We ran PBE0-D3(BJ)//ωB97X-D3(BJ) on the gas-phase dissociation TiCl3(OEt) → TiCl2(OEt) + Cl (remark: not checked against measurements) and found that its bond dissociation energy D_0 is 3.96 eV.